Relaxed structures from a DFT study of Zn on Ta's site at the 1/2⟨111⟩ 71° mixed dislocation in Ta (Im-3m)

They can include metastable forms and reference structures, such as a clean host or a free molecule. Learned potentials proposed many of the starting structures, and made any amorphous part.

The defect in the dipole's cell (Ta413Zn), relaxed in PBEsol with the first 222 atoms held:
414
Lattice="30.8487 0 -0.4737 1.2608 27.9065 0.4453 0 0 8.5265" pbc="T T T"
Ta 18.21 3.347 -0.18
Ta 26.488 3.178 -0.105
Ta 22.396 5.496 -0.124
Ta 30.56 5.538 -0.113
Ta 26.447 7.771 -0.126
Ta 18.468 7.927 -0.065
Ta 30.692 1.021 -0.037
Ta 14.782 10.532 0.032
Ta 7.152 10.682 0.148
Ta 10.999 13.112 0.087
Ta 7.092 15.407 0.147
Ta 3.541 8.005 0.234
Ta 10.897 8.396 0.165
Ta 4.018 3.467 0.433
Ta 8.194 5.916 0.442
Ta 8.321 1.388 0.553
Ta 16.731 1.161 0.71
Ta 12.544 3.618 0.685
Ta 20.988 3.244 0.791
Ta 25.112 5.465 0.83
Ta 16.938 5.655 0.817
Ta 29.119 7.811 0.797
Ta 29.246 3.231 0.864
Ta 21.11 7.844 0.857
Ta 17.312 10.373 0.935
Ta 13.34 8.198 1.018
Ta 13.573 13.009 0.996
Ta 13.613 17.757 0.997
Ta 9.647 20.142 1.04
Ta 5.534 22.376 1.026
Ta 13.698 22.417 1.038
Ta 9.606 24.735 1.019
Ta 5.402 26.893 0.951
Ta 6.077 8.172 1.098
Ta 9.707 10.812 1.052
Ta 5.829 12.969 1.112
Ta 9.69 15.467 1.05
Ta 5.74 17.719 1.105
Ta 13.751 26.983 1.077
Ta 2.086 10.318 1.183
Ta 2.459 5.63 1.303
Ta 2.677 1.157 1.415
Ta 6.875 3.611 1.431
Ta 11.108 1.388 1.567
Ta 15.388 3.482 1.689
Ta 11.217 5.923 1.664
Ta 23.741 3.183 1.763
Ta 27.831 5.48 1.782
Ta 19.676 5.563 1.765
Ta 23.771 7.785 1.788
Ta 15.867 8.04 1.885
Ta 8.526 8.387 1.937
Ta 8.203 26.988 1.936
Ta 12.26 10.707 1.957
Ta 8.401 13.1 2.016
Ta 12.291 15.434 1.957
Ta 8.356 17.796 2.011
Ta 12.322 20.127 1.968
Ta 8.263 22.433 1.974
Ta 12.353 24.729 1.994
Ta 4.626 10.489 2.079
Ta 16.543 26.885 2.065
Ta 0.925 7.888 2.187
Ta 1.184 3.33 2.306
Ta 5.258 5.752 2.266
Ta 5.515 1.293 2.397
Ta 9.711 3.66 2.478
Ta 13.907 1.295 2.568
Ta 26.488 3.178 2.737
Ta 18.21 3.347 2.662
Ta 22.396 5.496 2.718
Ta 30.56 5.538 2.73
Ta 14.147 5.773 2.69
Ta 26.447 7.771 2.716
Ta 30.692 1.021 2.806
Ta 18.468 7.927 2.778
Ta 14.782 10.532 2.874
Ta 10.998 13.112 2.929
Ta 10.988 17.809 2.925
Ta 10.982 22.448 2.926
Ta 6.848 24.683 2.892
Ta 10.978 27.022 2.926
Ta 10.897 8.396 3.007
Ta 7.152 10.682 2.99
Ta 7.092 15.407 2.989
Ta 6.974 20.103 2.959
Ta 3.541 8.005 3.076
Ta 4.018 3.467 3.275
Ta 8.194 5.916 3.284
Ta 8.321 1.388 3.396
Ta 12.544 3.618 3.527
Ta 16.731 1.161 3.552
Ta 20.988 3.244 3.633
Ta 29.119 7.81 3.639
Ta 29.246 3.231 3.706
Ta 25.112 5.465 3.672
Ta 16.938 5.655 3.659
Ta 21.11 7.844 3.699
Ta 17.312 10.373 3.777
Ta 13.573 13.009 3.838
Ta 13.613 17.757 3.839
Ta 5.402 26.893 3.793
Ta 6.078 8.172 3.94
Ta 13.341 8.199 3.86
Ta 9.707 10.812 3.894
Ta 9.69 15.466 3.893
Ta 5.74 17.719 3.947
Ta 9.647 20.142 3.882
Ta 5.534 22.376 3.869
Ta 13.698 22.417 3.88
Ta 9.606 24.735 3.861
Ta 13.751 26.983 3.919
Ta 2.086 10.318 4.026
Ta 5.829 12.969 3.954
Ta 2.459 5.63 4.145
Ta 2.677 1.157 4.257
Ta 6.875 3.611 4.273
Ta 11.108 1.388 4.409
Ta 15.388 3.482 4.531
Ta 11.216 5.923 4.506
Ta 23.74 3.183 4.605
Ta 27.831 5.48 4.624
Ta 19.676 5.563 4.607
Ta 23.771 7.785 4.63
Ta 15.867 8.04 4.727
Ta 8.527 8.387 4.779
Ta 12.26 10.707 4.799
Ta 12.291 15.434 4.799
Ta 12.322 20.127 4.81
Ta 8.263 22.433 4.816
Ta 12.353 24.729 4.836
Ta 8.203 26.988 4.778
Ta 4.626 10.489 4.921
Ta 8.401 13.1 4.858
Ta 8.356 17.796 4.853
Ta 16.543 26.885 4.907
Ta 0.925 7.888 5.029
Ta 1.184 3.33 5.148
Ta 5.258 5.752 5.108
Ta 5.515 1.293 5.239
Ta 9.711 3.66 5.32
Ta 13.907 1.295 5.41
Ta 18.21 3.347 5.504
Ta 14.147 5.773 5.532
Ta 30.692 1.021 5.648
Ta 26.488 3.178 5.58
Ta 22.396 5.496 5.561
Ta 30.56 5.538 5.572
Ta 26.447 7.771 5.558
Ta 18.468 7.927 5.62
Ta 14.782 10.532 5.716
Ta 6.848 24.683 5.734
Ta 10.897 8.396 5.849
Ta 7.152 10.682 5.833
Ta 10.999 13.113 5.771
Ta 7.092 15.407 5.831
Ta 10.988 17.809 5.767
Ta 6.974 20.103 5.801
Ta 10.982 22.448 5.768
Ta 10.978 27.022 5.768
Ta 3.541 8.005 5.918
Ta 4.018 3.467 6.117
Ta 8.194 5.916 6.127
Ta 8.321 1.388 6.238
Ta 16.731 1.161 6.394
Ta 12.544 3.618 6.369
Ta 20.988 3.244 6.476
Ta 29.246 3.231 6.548
Ta 25.112 5.465 6.514
Ta 16.938 5.655 6.501
Ta 21.11 7.843 6.541
Ta 29.119 7.811 6.482
Ta 17.312 10.373 6.619
Ta 5.402 26.893 6.635
Ta 13.341 8.198 6.702
Ta 9.707 10.812 6.736
Ta 13.573 13.009 6.68
Ta 9.69 15.467 6.735
Ta 13.613 17.757 6.681
Ta 9.647 20.142 6.724
Ta 5.534 22.376 6.711
Ta 13.698 22.417 6.722
Ta 9.606 24.735 6.703
Ta 6.077 8.172 6.782
Ta 5.829 12.969 6.796
Ta 5.74 17.719 6.789
Ta 13.751 26.983 6.761
Ta 2.086 10.318 6.868
Ta 2.459 5.63 6.987
Ta 2.677 1.157 7.099
Ta 6.875 3.611 7.115
Ta 11.108 1.388 7.251
Ta 11.217 5.923 7.347
Ta 23.741 3.183 7.447
Ta 15.388 3.482 7.373
Ta 19.676 5.563 7.45
Ta 27.831 5.48 7.467
Ta 23.771 7.785 7.473
Ta 15.867 8.04 7.57
Ta 8.527 8.387 7.621
Ta 12.26 10.707 7.641
Ta 12.291 15.434 7.642
Ta 8.203 26.988 7.62
Ta 8.401 13.1 7.7
Ta 8.356 17.796 7.695
Ta 12.322 20.127 7.653
Ta 8.263 22.433 7.659
Ta 12.353 24.729 7.678
Ta 16.543 26.885 7.75
Ta 4.626 10.49 7.763
Ta 0.925 7.888 7.871
Ta 1.184 3.33 7.99
Ta 5.258 5.752 7.95
Ta 5.515 1.293 8.081
Ta 9.712 3.66 8.162
Ta 13.907 1.295 8.252
Ta 14.147 5.772 8.374
Ta 10.988 17.809 8.61
Ta 6.974 20.103 8.643
Ta 10.982 22.448 8.611
Ta 6.848 24.683 8.577
Ta 10.978 27.022 8.611
Ta 22.344 0.922 -0.161
Ta 30.353 10.198 -0.191
Ta 30.254 14.962 -0.196
Ta 22.481 10.155 -0.083
Ta 26.403 12.45 -0.135
Ta 22.525 14.907 -0.08
Ta 18.661 12.714 -0.027
Ta 14.874 15.332 0.027
Ta 19.148 22.257 0.092
Ta 3.277 12.804 0.209
Ta 23.58 24.252 0.23
Ta 19.372 26.745 0.203
Ta 27.767 26.517 0.373
Ta 28.01 22.034 0.504
Ta 25.114 0.885 0.833
Ta 25.106 10.105 0.832
Ta 29.002 12.517 0.771
Ta 25.098 14.797 0.83
Ta 28.904 17.27 0.772
Zn 25.126 19.415 0.752
Ta 21.219 12.582 0.884
Ta 17.433 15.2 0.938
Ta 21.319 17.389 0.878
Ta 17.619 19.987 0.977
Ta 1.242 24.454 0.961
Ta 1.692 19.913 1.144
Ta 21.958 22.12 1.056
Ta 17.891 24.563 1.092
Ta 1.954 15.124 1.18
Ta 22.2 26.598 1.186
Ta 26.386 24.22 1.308
Ta 30.581 26.625 1.366
Ta 30.871 22.168 1.503
Ta 19.555 1.022 1.69
Ta 27.737 10.12 1.745
Ta 27.687 14.828 1.738
Ta 31.444 17.44 1.675
Ta 27.888 0.924 1.824
Ta 19.88 10.25 1.844
Ta 23.804 12.479 1.798
Ta 19.973 15.051 1.847
Ta 23.831 17.196 1.802
Ta 27.481 19.587 1.804
Ta 16.12 12.863 1.906
Ta 16.214 17.662 1.91
Ta 20.232 19.87 1.861
Ta 4.066 24.586 1.927
Ta 4.317 20.022 2.04
Ta 16.417 22.351 1.99
Ta 0.727 12.645 2.149
Ta 4.511 15.281 2.082
Ta 24.905 21.932 2.096
Ta 20.719 24.418 2.07
Ta 24.986 26.511 2.193
Ta 29.234 24.305 2.34
Ta 30.254 14.961 2.647
Ta 29.976 19.763 2.643
Ta 22.344 0.924 2.68
Ta 30.352 10.2 2.651
Ta 26.406 12.45 2.707
Ta 26.395 17.108 2.703
Ta 22.773 19.711 2.681
Ta 22.481 10.154 2.759
Ta 18.66 12.713 2.814
Ta 22.516 14.887 2.763
Ta 18.785 17.539 2.816
Ta 2.573 26.761 2.818
Ta 14.874 15.333 2.869
Ta 14.984 20.069 2.898
Ta 2.794 22.281 2.928
Ta 19.155 22.253 2.936
Ta 3.146 17.6 3.045
Ta 15.107 24.669 2.965
Ta 19.371 26.747 3.045
Ta 3.278 12.803 3.051
Ta 23.567 24.27 3.075
Ta 27.765 26.519 3.211
Ta 27.923 21.996 3.338
Ta 29.003 12.515 3.611
Ta 28.922 17.261 3.61
Ta 25.206 19.506 3.557
Ta 25.114 0.887 3.676
Ta 25.107 10.105 3.674
Ta 21.218 12.58 3.729
Ta 25.089 14.805 3.671
Ta 21.324 17.382 3.717
Ta 17.434 15.199 3.781
Ta 17.626 19.985 3.814
Ta 1.243 24.455 3.803
Ta 21.96 22.116 3.898
Ta 17.891 24.564 3.935
Ta 1.954 15.124 4.022
Ta 1.684 19.91 3.983
Ta 22.193 26.606 4.027
Ta 26.383 24.238 4.138
Ta 30.576 26.619 4.207
Ta 30.854 22.169 4.342
Ta 19.553 1.024 4.533
Ta 31.448 17.434 4.519
Ta 27.738 10.119 4.587
Ta 23.805 12.477 4.64
Ta 27.691 14.821 4.59
Ta 23.84 17.199 4.638
Ta 27.888 0.923 4.667
Ta 19.879 10.248 4.685
Ta 16.119 12.861 4.748
Ta 19.974 15.054 4.69
Ta 27.53 19.543 4.693
Ta 20.216 19.866 4.705
Ta 16.212 17.662 4.752
Ta 16.418 22.351 4.831
Ta 4.066 24.585 4.769
Ta 4.51 15.28 4.925
Ta 4.312 20.022 4.882
Ta 20.719 24.417 4.912
Ta 0.728 12.644 4.99
Ta 24.904 21.973 4.956
Ta 24.984 26.513 5.036
Ta 29.227 24.299 5.179
Ta 22.343 0.924 5.523
Ta 30.354 10.198 5.493
Ta 30.255 14.962 5.49
Ta 26.369 17.118 5.549
Ta 22.753 19.699 5.543
Ta 29.997 19.756 5.494
Ta 22.481 10.154 5.602
Ta 26.403 12.45 5.55
Ta 22.516 14.894 5.596
Ta 18.66 12.713 5.658
Ta 14.875 15.332 5.711
Ta 18.779 17.534 5.656
Ta 14.983 20.069 5.74
Ta 2.571 26.758 5.659
Ta 2.793 22.281 5.771
Ta 19.158 22.255 5.776
Ta 15.107 24.669 5.807
Ta 3.278 12.803 5.894
Ta 3.148 17.598 5.888
Ta 23.56 24.277 5.918
Ta 19.371 26.745 5.888
Ta 27.769 26.519 6.056
Ta 27.952 21.995 6.194
Ta 25.114 0.885 6.519
Ta 25.107 10.104 6.516
Ta 29.001 12.516 6.452
Ta 25.1 14.808 6.519
Ta 28.907 17.261 6.461
Ta 25.14 19.504 6.469
Ta 21.218 12.579 6.571
Ta 17.434 15.2 6.623
Ta 21.313 17.384 6.57
Ta 1.24 24.452 6.644
Ta 17.624 19.984 6.657
Ta 21.965 22.12 6.744
Ta 1.691 19.909 6.833
Ta 17.887 24.564 6.776
Ta 1.954 15.122 6.864
Ta 22.198 26.603 6.872
Ta 26.384 24.227 6.981
Ta 30.582 26.625 7.05
Ta 30.862 22.163 7.183
Ta 19.555 1.022 7.375
Ta 27.739 10.12 7.43
Ta 27.695 14.81 7.425
Ta 31.441 17.44 7.361
Ta 27.887 0.922 7.509
Ta 19.88 10.251 7.527
Ta 23.802 12.477 7.483
Ta 19.976 15.052 7.532
Ta 23.82 17.198 7.481
Ta 20.208 19.87 7.55
Ta 16.119 12.862 7.59
Ta 16.213 17.663 7.595
Ta 27.474 19.566 7.551
Ta 4.067 24.586 7.611
Ta 4.316 20.022 7.723
Ta 16.417 22.351 7.674
Ta 0.727 12.644 7.834
Ta 4.511 15.28 7.767
Ta 24.952 21.937 7.821
Ta 20.718 24.416 7.75
Ta 24.986 26.507 7.881
Ta 29.24 24.307 8.019
Ta 29.966 19.76 8.333
Ta 26.369 17.113 8.388
Ta 22.74 19.717 8.392
Ta 18.779 17.535 8.502
Ta 2.573 26.76 8.502
Ta 14.981 20.069 8.581
Ta 2.796 22.283 8.611
Ta 15.108 24.669 8.649
Ta 3.145 17.599 8.73

The defect in the dipole's cell (Ta413Zn), relaxed in PBEsol with the first 219 atoms held:
414
Lattice="30.8487 0 -0.4737 1.2608 27.9065 0.4453 0 0 8.5265" pbc="T T T"
Ta 18.21 3.347 -0.18
Ta 30.353 10.195 -0.191
Ta 26.488 3.178 -0.105
Ta 22.396 5.496 -0.124
Ta 30.56 5.538 -0.113
Ta 26.447 7.771 -0.126
Ta 18.468 7.927 -0.065
Ta 30.692 1.021 -0.037
Ta 14.782 10.532 0.032
Ta 7.152 10.682 0.148
Ta 10.999 13.112 0.087
Ta 7.092 15.407 0.147
Ta 3.541 8.005 0.234
Ta 10.897 8.396 0.165
Ta 3.28 12.8 0.208
Ta 4.018 3.467 0.433
Ta 8.194 5.916 0.442
Ta 8.321 1.388 0.553
Ta 12.544 3.618 0.685
Ta 20.988 3.244 0.791
Ta 25.112 5.465 0.83
Ta 16.938 5.655 0.817
Ta 29.119 7.811 0.797
Ta 29.246 3.231 0.864
Ta 21.11 7.844 0.857
Ta 13.34 8.198 1.018
Ta 9.647 20.142 1.04
Ta 5.534 22.376 1.026
Ta 9.606 24.735 1.019
Ta 5.402 26.893 0.951
Ta 6.077 8.172 1.098
Ta 9.707 10.812 1.052
Ta 5.829 12.969 1.112
Ta 9.69 15.467 1.05
Ta 5.74 17.719 1.105
Ta 13.751 26.983 1.077
Ta 2.086 10.318 1.183
Ta 2.459 5.63 1.303
Ta 2.677 1.157 1.415
Ta 6.875 3.611 1.431
Ta 11.108 1.388 1.567
Ta 15.388 3.482 1.689
Ta 11.217 5.923 1.664
Ta 23.741 3.183 1.763
Ta 27.831 5.48 1.782
Ta 19.676 5.563 1.765
Ta 23.771 7.785 1.788
Ta 15.867 8.04 1.885
Ta 8.526 8.387 1.937
Ta 4.061 24.584 1.924
Ta 8.203 26.988 1.936
Ta 12.26 10.707 1.957
Ta 8.401 13.1 2.016
Ta 8.356 17.796 2.011
Ta 4.319 20.026 2.043
Ta 8.263 22.433 1.974
Ta 12.353 24.729 1.994
Ta 4.626 10.489 2.079
Ta 4.515 15.278 2.082
Ta 0.925 7.888 2.187
Ta 1.184 3.33 2.306
Ta 5.258 5.752 2.266
Ta 5.515 1.293 2.397
Ta 9.711 3.66 2.478
Ta 13.907 1.295 2.568
Ta 26.488 3.178 2.737
Ta 18.21 3.347 2.662
Ta 22.396 5.496 2.718
Ta 30.56 5.538 2.73
Ta 14.147 5.773 2.69
Ta 26.447 7.771 2.716
Ta 30.353 10.195 2.651
Ta 30.692 1.021 2.806
Ta 18.468 7.927 2.778
Ta 2.568 26.757 2.815
Ta 14.782 10.532 2.874
Ta 10.998 13.112 2.929
Ta 10.988 17.809 2.925
Ta 10.982 22.448 2.926
Ta 6.848 24.683 2.892
Ta 10.978 27.022 2.926
Ta 10.897 8.396 3.007
Ta 7.152 10.682 2.99
Ta 7.092 15.407 2.989
Ta 3.157 17.596 3.046
Ta 6.974 20.103 2.959
Ta 3.541 8.005 3.076
Ta 3.28 12.8 3.051
Ta 4.018 3.467 3.275
Ta 8.194 5.916 3.284
Ta 8.321 1.388 3.396
Ta 12.544 3.618 3.527
Ta 20.988 3.244 3.633
Ta 29.119 7.81 3.639
Ta 29.246 3.231 3.706
Ta 25.112 5.465 3.672
Ta 16.938 5.655 3.659
Ta 21.11 7.844 3.699
Ta 5.402 26.893 3.793
Ta 6.078 8.172 3.94
Ta 13.341 8.199 3.86
Ta 9.707 10.812 3.894
Ta 9.69 15.466 3.893
Ta 5.74 17.719 3.947
Ta 9.647 20.142 3.882
Ta 5.534 22.376 3.869
Ta 9.606 24.735 3.861
Ta 13.751 26.983 3.919
Ta 2.086 10.318 4.026
Ta 5.829 12.969 3.954
Ta 2.459 5.63 4.145
Ta 2.677 1.157 4.257
Ta 6.875 3.611 4.273
Ta 11.108 1.388 4.409
Ta 15.388 3.482 4.531
Ta 11.216 5.923 4.506
Ta 23.74 3.183 4.605
Ta 27.831 5.48 4.624
Ta 19.676 5.563 4.607
Ta 23.771 7.785 4.63
Ta 15.867 8.04 4.727
Ta 8.527 8.387 4.779
Ta 12.26 10.707 4.799
Ta 8.263 22.433 4.816
Ta 4.061 24.584 4.767
Ta 12.353 24.729 4.836
Ta 8.203 26.988 4.778
Ta 4.626 10.489 4.921
Ta 8.401 13.1 4.858
Ta 4.515 15.278 4.924
Ta 8.356 17.796 4.853
Ta 4.319 20.026 4.885
Ta 0.925 7.888 5.029
Ta 1.184 3.33 5.148
Ta 5.258 5.752 5.108
Ta 5.515 1.293 5.239
Ta 9.711 3.66 5.32
Ta 13.907 1.295 5.41
Ta 18.21 3.347 5.504
Ta 14.147 5.773 5.532
Ta 30.353 10.195 5.493
Ta 30.692 1.021 5.648
Ta 26.488 3.178 5.58
Ta 22.396 5.496 5.561
Ta 30.56 5.538 5.572
Ta 26.447 7.771 5.558
Ta 18.468 7.927 5.62
Ta 14.782 10.532 5.716
Ta 6.848 24.683 5.734
Ta 2.568 26.757 5.657
Ta 10.897 8.396 5.849
Ta 7.152 10.682 5.833
Ta 10.999 13.113 5.771
Ta 7.092 15.407 5.831
Ta 10.988 17.809 5.767
Ta 6.974 20.103 5.801
Ta 10.982 22.448 5.768
Ta 10.978 27.022 5.768
Ta 3.541 8.005 5.918
Ta 3.28 12.8 5.893
Ta 3.157 17.596 5.889
Ta 4.018 3.467 6.117
Ta 8.194 5.916 6.127
Ta 8.321 1.388 6.238
Ta 12.544 3.618 6.369
Ta 20.988 3.244 6.476
Ta 29.246 3.231 6.548
Ta 25.112 5.465 6.514
Ta 16.938 5.655 6.501
Ta 21.11 7.843 6.541
Ta 29.119 7.811 6.482
Ta 5.402 26.893 6.635
Ta 13.341 8.198 6.702
Ta 9.707 10.812 6.736
Ta 9.69 15.467 6.735
Ta 9.647 20.142 6.724
Ta 5.534 22.376 6.711
Ta 9.606 24.735 6.703
Ta 6.077 8.172 6.782
Ta 5.829 12.969 6.796
Ta 5.74 17.719 6.789
Ta 13.751 26.983 6.761
Ta 2.086 10.318 6.868
Ta 2.459 5.63 6.987
Ta 2.677 1.157 7.099
Ta 6.875 3.611 7.115
Ta 11.108 1.388 7.251
Ta 11.217 5.923 7.347
Ta 23.741 3.183 7.447
Ta 15.388 3.482 7.373
Ta 19.676 5.563 7.45
Ta 27.831 5.48 7.467
Ta 23.771 7.785 7.473
Ta 15.867 8.04 7.57
Ta 8.527 8.387 7.621
Ta 12.26 10.707 7.641
Ta 4.061 24.584 7.609
Ta 8.203 26.988 7.62
Ta 8.401 13.1 7.7
Ta 8.356 17.796 7.695
Ta 4.319 20.026 7.727
Ta 8.263 22.433 7.659
Ta 12.353 24.729 7.678
Ta 4.626 10.49 7.763
Ta 4.515 15.278 7.767
Ta 0.925 7.888 7.871
Ta 1.184 3.33 7.99
Ta 5.258 5.752 7.95
Ta 5.515 1.293 8.081
Ta 9.712 3.66 8.162
Ta 13.907 1.295 8.252
Ta 14.147 5.772 8.374
Ta 2.568 26.757 8.5
Ta 10.988 17.809 8.61
Ta 6.974 20.103 8.643
Ta 10.982 22.448 8.611
Ta 6.848 24.683 8.577
Ta 10.978 27.022 8.611
Ta 3.157 17.596 8.731
Ta 22.341 0.924 -0.154
Ta 30.253 14.964 -0.194
Ta 22.483 10.151 -0.087
Ta 26.407 12.458 -0.135
Ta 22.515 14.874 -0.094
Ta 18.656 12.707 -0.033
Ta 19.21 22.224 0.083
Ta 19.389 26.724 0.205
Ta 23.579 24.27 0.286
Ta 27.782 26.539 0.377
Ta 27.977 22.026 0.523
Ta 16.738 1.152 0.708
Ta 25.113 0.895 0.837
Ta 25.108 10.105 0.831
Ta 29.003 12.521 0.77
Ta 25.098 14.805 0.821
Ta 28.904 17.265 0.772
Ta 25.011 19.557 0.809
Ta 17.311 10.37 0.934
Ta 21.219 12.566 0.88
Ta 17.419 15.192 0.93
Ta 21.29 17.347 0.864
Ta 17.622 19.983 0.947
Ta 13.571 13.01 0.995
Ta 13.609 17.76 0.991
Ta 13.703 22.424 1.035
Ta 1.245 24.45 0.963
Ta 1.689 19.906 1.148
Ta 22.095 22.033 1.07
Ta 17.925 24.543 1.092
Ta 1.956 15.123 1.182
Ta 22.195 26.595 1.201
Ta 26.422 24.272 1.32
Ta 30.592 26.63 1.368
Ta 30.857 22.16 1.504
Ta 19.553 1.021 1.694
Ta 27.738 10.124 1.745
Ta 27.685 14.838 1.745
Ta 31.443 17.443 1.679
Ta 27.891 0.93 1.826
Ta 19.879 10.245 1.842
Ta 23.808 12.474 1.795
Ta 19.96 15.023 1.84
Ta 23.831 17.165 1.792
Ta 27.463 19.573 1.814
Ta 20.197 19.846 1.804
Ta 16.114 12.858 1.902
Ta 16.206 17.664 1.9
Ta 12.287 15.435 1.955
Ta 12.324 20.131 1.964
Ta 16.433 22.351 1.982
Ta 20.758 24.386 2.078
Ta 16.561 26.877 2.065
Ta 0.727 12.645 2.151
Ta 25.047 22.012 2.218
Ta 24.985 26.528 2.212
Ta 29.256 24.321 2.351
Ta 30.253 14.965 2.647
Ta 22.709 19.647 2.619
Ta 29.957 19.758 2.642
Ta 22.341 0.928 2.689
Ta 26.41 12.456 2.705
Ta 22.511 14.884 2.749
Ta 26.364 17.146 2.708
Ta 22.484 10.152 2.756
Ta 18.656 12.707 2.812
Ta 18.771 17.524 2.797
Ta 14.868 15.333 2.865
Ta 14.984 20.078 2.888
Ta 19.2 22.234 2.925
Ta 2.792 22.277 2.93
Ta 15.123 24.667 2.963
Ta 19.384 26.732 3.045
Ta 23.574 24.287 3.116
Ta 27.78 26.538 3.22
Ta 27.973 22.028 3.365
Ta 16.737 1.155 3.55
Ta 29.004 12.52 3.611
Ta 28.914 17.259 3.615
Ta 25.112 0.894 3.681
Ta 25.11 10.104 3.673
Ta 21.221 12.567 3.721
Ta 25.098 14.805 3.673
Ta 21.291 17.344 3.702
Ta 25.099 19.529 3.667
Ta 17.311 10.369 3.776
Ta 13.57 13.009 3.837
Ta 17.422 15.196 3.772
Ta 13.606 17.761 3.833
Ta 17.613 19.984 3.795
Ta 1.244 24.45 3.805
Ta 22.032 22.087 3.921
Ta 13.701 22.424 3.876
Ta 17.92 24.547 3.934
Ta 1.956 15.123 4.024
Ta 1.683 19.907 3.988
Ta 22.192 26.6 4.041
Ta 26.412 24.265 4.161
Ta 30.589 26.627 4.21
Ta 30.854 22.162 4.346
Ta 19.552 1.02 4.538
Ta 31.448 17.44 4.523
Ta 27.74 10.122 4.588
Ta 23.806 12.473 4.638
Ta 27.686 14.839 4.587
Ta 23.808 17.186 4.629
Ta 27.89 0.929 4.668
Ta 19.88 10.244 4.684
Ta 16.114 12.859 4.745
Ta 19.959 15.025 4.675
Ta 16.201 17.661 4.739
Ta 27.507 19.562 4.666
Ta 20.209 19.842 4.664
Ta 12.288 15.434 4.796
Ta 12.321 20.131 4.807
Ta 16.429 22.355 4.823
Ta 20.739 24.402 4.915
Ta 16.559 26.878 4.908
Ta 0.727 12.644 4.993
Ta 24.969 21.999 5.053
Ta 24.98 26.522 5.054
Ta 29.249 24.315 5.194
Ta 22.34 0.925 5.531
Ta 26.406 12.457 5.546
Ta 30.252 14.964 5.49
Ta 22.684 19.653 5.508
Ta 29.976 19.757 5.494
Ta 22.484 10.151 5.598
Ta 22.518 14.888 5.597
Ta 26.353 17.138 5.556
Ta 18.761 17.529 5.65
Ta 18.655 12.703 5.654
Ta 14.867 15.333 5.707
Ta 14.979 20.077 5.728
Ta 19.19 22.234 5.774
Ta 2.791 22.277 5.771
Ta 15.119 24.667 5.805
Ta 19.382 26.733 5.89
Ta 23.56 24.274 5.959
Ta 27.777 26.534 6.061
Ta 27.962 22.016 6.21
Ta 16.738 1.152 6.393
Ta 25.112 0.893 6.523
Ta 25.11 10.104 6.515
Ta 29.002 12.52 6.455
Ta 25.102 14.795 6.511
Ta 21.277 17.344 6.54
Ta 28.906 17.265 6.46
Ta 25.07 19.519 6.518
Ta 17.311 10.37 6.618
Ta 21.217 12.565 6.564
Ta 17.422 15.191 6.615
Ta 17.593 19.984 6.635
Ta 1.245 24.449 6.647
Ta 13.57 13.008 6.679
Ta 13.607 17.762 6.676
Ta 13.701 22.423 6.719
Ta 1.689 19.906 6.831
Ta 22.022 22.059 6.764
Ta 17.919 24.544 6.775
Ta 1.956 15.123 6.866
Ta 22.191 26.592 6.886
Ta 26.417 24.259 7.003
Ta 30.589 26.627 7.051
Ta 30.856 22.162 7.189
Ta 19.553 1.017 7.379
Ta 27.739 10.122 7.43
Ta 27.685 14.838 7.43
Ta 31.443 17.441 7.365
Ta 27.891 0.928 7.509
Ta 19.879 10.245 7.526
Ta 23.804 12.471 7.479
Ta 19.965 15.038 7.525
Ta 23.796 17.166 7.468
Ta 27.466 19.564 7.521
Ta 20.167 19.847 7.49
Ta 16.115 12.86 7.588
Ta 12.287 15.434 7.639
Ta 16.2 17.659 7.585
Ta 12.318 20.131 7.648
Ta 16.425 22.355 7.667
Ta 0.725 12.645 7.835
Ta 20.763 24.373 7.763
Ta 16.561 26.875 7.751
Ta 25.032 22.014 7.895
Ta 24.983 26.518 7.896
Ta 29.255 24.318 8.036
Zn 22.632 19.588 8.277
Ta 29.967 19.76 8.332
Ta 26.338 17.148 8.394
Ta 14.867 15.333 8.55
Ta 18.767 17.529 8.484
Ta 14.977 20.078 8.576
Ta 2.792 22.277 8.614
Ta 15.121 24.666 8.648
